Task: estimate the RPBE + transition-state theory with a kT/h prefactor result for a Si dangling bond bonded to two Si atoms and one Ge atom near the SiO2/strained Si0.75Ge0.25(110) interface, Si0.75Ge0.25 at the in-plane lattice constant of Si (0.8 Å into the Si0.75Ge0.25 from interface 2, total charge 0, reaction: Si-H → bare Si + H in a nearby bond) (remark: one path at one site in one model; more than one step, with one saddle converged; the same calculation in HSE06 missed its lab check).
Answer: log10(k_f/s⁻¹) with zero-point energy correction at 125 °C -16.8 and log10(k_f/s⁻¹) with zero-point energy correction at 400 °C -4.4